Crystal & Space group & Functional & net spin moment [μB/atom] \\
\hline
CaY$_2$Se$_4$ & I$\bar{4}$2d & DFT (PBE) & 0.0 \\
tripotassium phosphide (K$_3$P) & P6$_3$/mmc & HSEsol & 0.0 \\
Y$_2$CoGe$_2$ & C2/m & DFT (PBE) & 0.0 \\
K$_2$IrTlH$_6$ & Fm$\bar{3}$m & DFT (r2SCAN) & 0.0 \\